At the DFT (PBEsol) level, the band of the bend of OH bonded to Si (mixed with the Si-O stretch of OH bonded to Si; motion of the slab's own bonds; one mode per cell) at the reacting site before the step O-SiMe3* + ZrCp(NMe2)3 → O-Zr(C5H5)(NMe2)2* + SiMe3(NMe2) (earlier: SiMe3(NMe2) binds at O-H and loses NMe2 as HNMe2) on OH-terminated α-cristobalite SiO2(101) with 4.9 single Si-OH groups per nm² (1.6 nm² cell) (remark: not checked against measurements; rough, from few k-points) shows an IR intensity per cell summed over both in-plane directions of 82 km/mol.
At the DFT (PBEsol) level, the band of the O-H stretch of OH bonded to Ga (one mode per cell) at the reacting site before the step O-H* + MoO2Cl2 → O-MoO2Cl* + HCl on amorphous InGaZnO4 with 6.9 OH/nm² (1.2 nm² cell) (remark: not checked against measurements; one small patch, and a learned potential made the glass) shows an infrared intensity I_⊥ (per cell, field perpendicular to the surface plane) of 11 km/mol.
At the DFT (PBEsol) level, the band of the wag of NH2 bonded to N (one mode per cell) at the reacting site after the step N-MoF5* + N2H4 → N-MoF4(NHNH2)* + HF (earlier: MoF6 binds at N-H and loses F as HF; one surface proton had also moved) on β-Si3N4(0001) (NH2: 6.0 nm⁻², NH: 6.0 nm⁻²) (1.5 nm² cell) (remark: not checked against measurements; the product may have lower forms; rough, from few k-points) shows an IR intensity per cell summed over both in-plane directions of 47 km/mol.
At the r2SCAN+rVV10 level, the band of the Si-H stretch of SiH bonded to three Si (3 modes per cell) at the reacting site after the step Si-H* + Hf(OMe)4 → Si-Hf(OMe)3* + MeOH on Si(100)-(2×1), with one H on each dimer atom (1.2 nm² cell) (remark: not checked against measurements; the product may have lower forms) shows an infrared intensity I_⊥ (per cell, field perpendicular to the surface plane) of 53 km/mol.
At the DFT (PBEsol) level, the band of the skeletal bend at CH bonded to two C and Ru (mixed with the bend of CH bonded to two C and Ru; the 2nd highest in wavenumber of 4 such; one mode per cell) at the reacting site after the step RuCp2 → C10H9Ru* + H* (RuCp2 dissociates at a C-H bond of a ring) on clean Ru(0001) surface (1.0 nm² cell) (remark: not checked against measurements; the product may have lower forms) shows an infrared intensity I_⊥ (per cell, field perpendicular to the surface plane) of 0.0 km/mol.
At the rev-vdW-DF2 level, the band of the skeletal bend at CH bonded to two C and two Mo (mixed with the bend of CH bonded to two C and two Mo; the higher in wavenumber of 2 such; one mode per cell) at the reacting site before the step C5H5* + H* → CpH (earlier: CpH dissociates at a bond to H) on clean Mo(110) surface (1.1 nm² cell) (remark: not checked against measurements) shows an infrared intensity I_⊥ (per cell, field perpendicular to the surface plane) of 0.0 km/mol.
At the rev-vdW-DF2 level, the band of the rock of CH3 bonded to N (mixed with the antisymmetric N-C stretch of CH3 bonded to N; the lower in wavenumber of 2 such; 3 modes per cell) at the reacting site after the step SiMe3(NMe2) → SiMe3* + NMe2* on bare monoclinic HfO2(-111) (1.3 nm² cell) (remark: not checked against measurements; the product may have lower forms) shows an infrared intensity I_⊥ (per cell, field perpendicular to the surface plane) of 3.4 km/mol.